According to ωB97M-V//ωB97X-D3(BJ), the reactant complex of the gas-phase reaction Si(OCH3)3(CH2CH2CH3) + HOSiH2OSiH2OH → Si(OCH3)2(CH2CH2CH3)(OSiH2OSiH2OH) + CH3OH (singlet; path: proton relay through the neighboring OH; second reactant: a molecular model of a pair of neighbouring silanols; surface modeled: silica) (remark: not checked against measurements) has a relative enthalpy at 298 K (vs. separated reactants) of -57.2 kJ/mol.
At the B3LYP-D4/C-PCM level, the third transition state in the aqueous cleavage of the Ge-N bond of Ge(OH)3-NH2 (a cluster model of the oxidised surface of a nitride of Ge) by OH⁻ (3 further explicit waters, etchant at 1 mol/L, associative path; at this point: H transfer) shows a Ge–N(leaving group) distance of 2.117 Å and an imag. freq. (abs. value) of 880 1/cm.
At the binary-encounter-Bethe (BEB) theory on Hartree-Fock orbitals with an ωB97M-V threshold level, gaseous Al(acac)2 (name: bis(acetylacetonato)aluminium) (remark: not checked against measurements) shows an electron-impact total ionization cross section (TICS) at 8 eV of 0.875 Å², an electron-impact total ionization cross section (TICS) at 10 eV of 1.37 Å², an electron-impact total ionization cross section (TICS) at 12 eV of 2.19 Å², an electron-impact total ionization cross section (TICS) at 15 eV of 4.07 Å², an electron-impact total ionization cross section (TICS) at 20 eV of 9.62 Å² and an electron-impact total ionization cross section (TICS) at 30 eV of 19.0 Å².
At the PBEsol + Landauer transport level, the hcp Ru (11-21)[1-100] symmetrical tilt grain boundary containing Al (Ru-site substitution, solute areal density 4.77 nm⁻²) (remark: the same calculation in r2SCAN missed its lab check on pure metals' clean boundaries; the solute changed the boundary's structure; may not be converged) shows a solute-induced increase in specific grain boundary resistance of 0.266 fΩ m², a RA product of 0.663 fΩ m², a mean probability of electron backscattering at the interface of 50.9 % and a conductance per area from the Landauer formula of 0.7679 ×10¹⁵ S/m².
At the r²SCAN on a learned potential's geometries level, an extra O atom in amorphous Ti37Al27C36 (mean over cells) (remark: a learned potential made the glass) shows a mean hop length along the easiest endless path of 1.2 Å.
According to scalar-relativistic Hartree-Fock, an isolated pair of neutral K and Nb atoms (lowest electronic state found, relative to the separate atoms) (remark: not checked against measurements) has a pair interaction energy at an interatomic distance of 1.2 Å of 63.05 eV, a pair interaction energy at an interatomic distance of 1.3 Å of 44.03 eV, a pair interaction energy at an interatomic distance of 1.4 Å of 31.10 eV, a pair interaction energy at an interatomic distance of 1.5 Å of 22.07 eV, a pair interaction energy at an interatomic distance of 1.6 Å of 15.70 eV and a pair interaction energy at an interatomic distance of 1.8 Å of 8.107 eV.
According to RPBE//rev-vdW-DF2, SiH2F2 adsorbed on Ni/Si-terminated NiSi(111) (remark: the same calculation in rev-vdW-DF2 missed its lab check) has an E_ads (negative if bound) of 0.12 eV and a ΔE_form with HF, SiH₄ and H₂ gases as the energy reference of -2.10 eV.
At the r²SCAN level, Be-doped polar orthorhombic Hf₀.₅Zr₀.₅O₂ (Pca2₁) with Be on 3.12% of cation sites and charge-compensating vacancies on 1.56% of O sites ((001) layer strained biaxially by 0%, random alloy modelled by a single Zr₁₆Hf₁₅BeO₆₃ SQS, no domain walls, long axis as 1 and polarization direction as 3, fluorite taken as the nonpolar reference) (remark: not checked against measurements) shows a piezoelectric constant e33 of -1.21 C/m², a piezoelectric constant e31 of -1.59 C/m², a piezoelectric constant e32 of -1.52 C/m², a piezoelectric constant e15 of -0.24 C/m² and a piezoelectric constant e24 of 0.67 C/m².
According to r²SCAN+rVV10, an isolated slab with 6 metal-atom layers built from bulk P21/c HfO₂ in the (100) orientation (per face and per 27 Å² cell: 2 O exchanged, each for 2 F) (remark: not checked against measurements) has a mean d(M–F_2c) at the surface of 2.13 Å, a mean QTAIM charge of surface F with 2 nearest-neighbour cations of -0.74 e, a mean d(M–O_4c) at the surface of 2.19 Å and a mean QTAIM charge of surface O with 4 nearest-neighbour cations of -1.34 e.
According to ωB97X-D3(BJ), gaseous FeBr⁺ (quintet, cation of: iron monobromide) has a ZPE correction of 0.024 eV and an ω_e of 386 1/cm.
At the LAK on r²SCAN geometries level, 4H-SiC (P63mc) with As on 0.781% of the C sites (3.8×10²⁰ cm⁻³) (periodic array of neutral dopants, site beside 4 Si (hexagonal), at the undoped r2SCAN lattice, site symmetry 3m, no spin-orbit coupling) (remark: the same calculation in HSE06 missed its lab check; another form is close in energy, and other methods may prefer it) shows a rigid-band optical mass m*_opt along c of the undoped crystal at matched electron density of 0.460 m_e and an optical mass tensor component normal to c for undoped host bands rigidly filled to the same electron density of 0.405 m_e.
At the optB88-vdW//rev-vdW-DF2 level, SiBrCl₂* → SiBrCl* + Cl* on C49 TiSi₂(021) (Si-terminated, a < c < b setting) (remark: the same calculation in rev-vdW-DF2 missed its lab check; the saddle has no imaginary mode on a rigid slab; the barrier may be too low, as DFT didn't follow the whole path) shows an activation barrier relative to the adsorbed reactant of 0.46 eV.
At the PBEsol on r²SCAN geometries level, a PKA on the Si sublattice of silicon (space group Fd-3m, No. 227) (single 15.7 eV recoil event, 4 Si nearest neighbours, 144-atom supercell at 0 K, initial velocity ~3° from [221] and 19° from the vector to one of those neighbours, aimed to miss the Si atom 2.2 Å ahead by 0.8 Å) (remark: not checked against measurements) shows a trajectory's peak potential energy above that of the defect-free crystal of 11.52 eV.
According to r²SCAN+rVV10, the reaction H(g) → H(surface) on H adsorbed on clean InP(110), coverage 8.2 nm⁻² (1.47 nm^2 surface supercell) (remark: this method missed its lab check on metals) has a ΔE_r averaged over coverage from 0 to this value of -2.57 eV.
According to DLPNO-CCSD(T)/CBS//B3LYP-D4 plus ωB97M-V/SMD solvation, the reaction Si(SiH₃)₂F-SiH₃ + HF₂⁻ (Si-Si cleavage, aqueous, Si cluster model) (3 additional explicit water molecules, 1 M etchant, associative mechanism) (remark: this method missed its lab check; no saddle was found, so a constrained structure stands in for it) has a first transition-state free energy referenced to the reactants at infinite separation (silicon–fluorine bond formation, 25 °C) of 49.2 kJ/mol.
At the PBEsol on rescaled r²SCAN geometries level, a free-standing [110] nanowire (d = 1.09 nm) of niobium (space group Im-3m, No. 229) (24 atoms per unit cell) (remark: this method missed its lab check on elements' work functions) shows a work function of 3.68 eV.
According to scalar-relativistic MP2, the Ca–Zn pair (neutral atoms, isolated) (lowest state found, referenced to the free atoms) (remark: not checked against measurements) has a pair interaction energy at an interatomic distance of 0.2 Å of 11117.6 eV, a pair interaction energy at an interatomic distance of 0.25 Å of 6788.5 eV, a pair interaction energy at an interatomic distance of 0.35 Å of 2964.6 eV, a pair interaction energy at an interatomic distance of 0.4 Å of 2108.7 eV, a pair interaction energy at an interatomic distance of 0.45 Å of 1547.6 eV and a pair interaction energy at an interatomic distance of 0.5 Å of 1119.6 eV.
At the rev-vdW-DF2//r²SCAN+rVV10 level, the reaction O-[C3H9Si]* + MoCp2H2 → O-MoH(C5H5)2* + [C3H9Si]H (MoCp2H2 = bis(cyclopentadienyl)dihydridomolybdenum) at a full inhibitor layer of (dimethylamino)trimethylsilane (bound by SiMe3(NMe2) + H* → SiC3H9* + C2H7N; 2.7 per nm²), less one molecule per cell, on amorphous Al2O3 with 7.2 OH per nm² (1.11 nm² cell) (remark: not checked against measurements; one patch of a glass that a learned potential made; the slab has a lower form) shows a reaction energy from the separated reactants to the adsorbed products of 1.49 eV and an overall energy change of reaction from isolated reactants to isolated products of 1.36 eV.
According to BEEF-vdW on rev-vdW-DF2 geometries, an ordered monolayer of the thiol C2H6S (R-SH → RS* + ½ H2, R = ethyl) on clean Cu(100) (4.51 molecules per square nanometre, with 2 in the computational cell) (remark: not checked against measurements; without the metal adatoms that real thiolates bind) has an average reaction energy per adsorbate (uncoated surface and gas as reference, negative = favourable) of -1.12 eV.
At the PBE0-D3(BJ) on r²SCAN+rVV10 geometries level, one H2O molecule in amorphous SiO₂ network (diffusion bottleneck of a single cell, in an Si11O11 ring, centered 2.18 Å from the closest atom of the guest-free glass, closest contact d(H–O) = 1.71 Å) (remark: the same calculation in r2SCAN+rVV10 missed its lab check on average over such films; a learned potential made the glass; a lower path may be missing; the top is approximate, as no saddle converged) shows a permeation barrier (highest point on the lowest-barrier path through the glass, relative to the free gas) of 0.24 eV and an E_a for diffusion (highest transition state on the easiest route through the glass vs. the most stable site) of 0.73 eV.
At the PBEsol on HSE06 geometries level, a substitutional chlorine impurity in carbon (space group Fd-3m, No. 227) (charge +1, spin 1, about C2v symmetry, nucleus: C with 4 C at 1.52 to 1.55 Å, 2.26 Å from the atom with the most spin, mean of 2 alike) shows a carbon-13 contact hyperfine coupling of 13.2 MHz, a ¹³C anisotropic hyperfine parameter b (A∥ = a + 2b) of 1.14 MHz and a site spin magnetisation (Voronoi-cell integration) of 0.023 electrons.
According to DFT-LDA, (La, H) co-doped rutile TiO₂ (2 Ti-site La and 2 interstitial H in 8 f.u.) (minimum-energy configuration among those sampled, fully optimized, P-1 symmetry, axes as in undistorted rutile, ordered a ≤ b) (remark: not checked against measurements; the rutile cell is probably only metastable; the rutile cell is partly reconstructed) has a cell length a of 4.984 Å, a lattice parameter b of 5.305 Å, a cell parameter along the c axis of 2.979 Å, a V/f.u. of 38.13 Å³ and a largest cell-angle deviation Δθ_max from 90° of 14.0 deg.
At the rev-vdW-DF2 level, Mo(C₆H₆) adsorbed on the Mo(110) surface (remark: this method missed its lab check) shows a reaction energy of formation from solid molybdenum, gaseous CH₄ and gaseous H₂ of 4.95 eV.
According to scalar-relativistic LDA, the Si–I pair (neutral atoms, isolated) (lowest state found, referenced to the free atoms) (remark: not checked against measurements) has a pair interaction energy at an interatomic distance of 2 Å of -2.150 eV and a pair interaction energy at an interatomic distance of 2.2 Å of -3.650 eV.
At the RPBE//rev-vdW-DF2 level, the dissociation of SiH₂F₂* into SiH₂F* and F* on Si-terminated hexagonal MoSi₂(10-11) shows an activation barrier relative to the adsorbed reactant of 1.04 eV and a transition-state energy referenced to the vapor-phase reactant of 1.12 eV.
At the r²SCAN+rVV10 level, wurtzite Al0.83Sc0.17N with Lu on 16.7% of the cation sites (stress-free, one quasi-random Al32Sc8Lu8N48 cell, lowest unconstrained path found for polarization reversal in 48 formula units) shows a V/N_cation at the transition state of 23.98 Å³, a saddle-point c/a ratio of 1.536 and a computed band gap (at the transition state) of 3.16 eV.
According to PBEsol + Boltzmann transport with a constant relaxation time, CaNi₂Si (space group P6₃/mmc, No. 194) (DFT-r2SCAN optimised crystal structure) (remark: the same calculation in r2SCAN missed its lab check on Hall coefficients for a constant mean free path; so anisotropic that a polycrystal's value can lie far from the mean) has an ordinary low-field Hall coefficient R_H for B ∥ a at 295 K (negative for electrons) of -0.721 ×10⁻¹⁰ m³/C, an ordinary Hall coefficient R_0 in the low-field limit (T = 295 K, H ∥ c, negative for electrons) of 0.626 ×10⁻¹⁰ m³/C and an orientation-averaged normal Hall coefficient at 295 K (low field, negative for n-type conduction) of -0.272 ×10⁻¹⁰ m³/C.
According to binary-encounter-Bethe (BEB) theory on Hartree-Fock orbitals with an ωB97M-V threshold, gaseous Pt(MeCp)Me2 (name: dimethyl(methylcyclopentadienyl)platinum) (remark: not checked against measurements; Hartree-Fock's electronic state may differ from DFT's) has an electron-impact total ionization cross section (TICS) at 8 eV of 0.134 Å², an electron-impact total ionization cross section (TICS) at 10 eV of 0.642 Å², an electron-impact total ionization cross section (TICS) at 12 eV of 1.69 Å², an electron-impact total ionization cross section (TICS) at 15 eV of 3.90 Å², an electron-impact total ionization cross section (TICS) at 20 eV of 9.20 Å² and an electron-impact total ionization cross section (TICS) at 30 eV of 17.0 Å².
According to rev-vdW-DF2, the reaction TaNI4* → TaI4* + N* on N-terminated ε-TaN(10-11) (remark: this method puts whole depositions too far uphill) has a surface reaction energy ΔE, each adsorbate in its own cell of 0.70 eV.
At the TASK on r²SCAN+rVV10 geometries level, a short-circuited metal-ferroelectric-metal capacitor with (001)-oriented Pca21 Hf₀.₅Zr₀.₅O₂ and RuAl(110) electrodes (thickness = 6 cation planes, ordered alloy configuration, misfit strain applied to the CsCl-type RuAl electrodes, abrupt interfaces and a single domain assumed, polarization w.r.t. nonpolar cubic fluorite) (remark: the same calculation in r2SCAN+rVV10 missed its lab check; the film is so thin that its interfaces distort its middle; includes any change in the interface's bonding) shows a Δφ_Bn on switching P from pointing toward the electrode to pointing away from it of 0.09 eV.
According to HSE06 on r²SCAN geometries, a Ga atom (bonded to 4 O; 2.67 Å from the defect) at interstitial H (charge +1; as a hydroxyl; nearest metals Zn at 2.5 Å, In at 2.6 Å, Ga at 2.7 Å, In at 2.8 Å and Zn at 2.9 Å) in amorphous In-Ga-Zn oxide (In:Ga:Zn = 1:1:4) (remark: such values missed their lab check; a learned potential made the glass) has a C_Q(⁷¹Ga) of -20.5 MHz.
At the ωB97M-V/SMD//B3LYP-D4 level, the aqueous cleavage of the Si-Cl bond of Si(OSiH3)2(OH)-Cl (a cluster model of SiO2 with leftover Cl) by water (associative route in pure H₂O, 3 explicit waters in addition to the reactants) (remark: this method missed its lab check) shows a reactant complex (RC) electronic energy relative to infinitely separated reactants of -35.8 kJ/mol, a relative electronic energy of TS1 (Si–O bond forming, separated reactants = 0) of -14.8 kJ/mol, a relative electronic energy of the adduct intermediate (separated reactants set to zero) of -28.0 kJ/mol, an electronic energy of the second transition state (Si–Cl bond breaking with 2 hydrogen transfers) with respect to the isolated reactants of -23.6 kJ/mol and an electronic energy of the post-reaction complex with respect to the separated reactants of -75.4 kJ/mol.